Calculated properties

We ran r²SCAN on Nb₆Mn₆ZnGaSi₄ (P6̄2m, no. 189) and found that its density is 6.99 g/cm^3, its signed distance to the hull of all other phases (positive above) is 43 meV per atom, its crystal binding energy relative to isolated atoms is 4.95 eV per atom and its density of states at the Fermi energy is 0.36 per eV per atom.
When TiTaFe₂ (Fm3̄m, no. 225) is calculated with r²SCAN, the V/N is 13.7 Å3/atom.
We ran HSE06 on V₄O₅ (I4/m, no. 87) and found that its formation energy from the elements is -2.63 eV per atom.
When HfNbFe₃Al (R3m, no. 160) (double counting: fixed, bands: r2scan, kelvin: 600) is calculated with r2SCAN+DMFT at 600 K with a fixed double counting, the magnetic-ion share of the DMFT DOS at the gap edge where that share is smaller (0 if gapless or if a wide band sets the gap) is 0.00 %.